First-principles data

LAK on r2SCAN geometries gives a Zn atom (neighbours O at 1.97, 1.97, 1.99 and 1.99 Å; nearest metal Zn at 2.84 Å; 4.66 Å from the defect) at an O vacancy holding one H (charge 0; as H on metal; the missing O was bonded to 1 In, 1 Ga and 2 Zn; nearest metals Ga at 2.0 Å, Zn at 2.2 Å, In at 2.3 Å, Zn at 2.4 Å and In at 3.5 Å) in a-InGaZnO₄ (remark: a learned potential made the glass; it may ionize in a larger cell; this form is never the stable one in HSE06) a net s spin on the atom (in its PAW sphere) of 0.006 electrons, a net p spin on the atom (in its PAW sphere) of 0.003 electrons and a net d spin on the atom (in its PAW sphere) of 0.000 electrons.